Calculated properties

Crystal, Symmetry, Functional, Result
LiLa3Se4, Pm-3m, PBEsol, shear modulus 34 GPa; Young's modulus 87 GPa
Sc2Hf3Ge4(11-3) slab, P2_1/c, r²SCAN, surface energy 1.66 J/m2
rock-salt HfN, Fm-3m, "the Boltzmann equation for a metal (r2SCAN, scaled by Ziman's formula, with PBEsol's spin-orbit correction)", phonon-limited resistivity at 77 K by Ziman's formula 2.36 μΩ cm
Lu2CoGa8, P4/mmm, r²SCAN, bulk modulus 90 GPa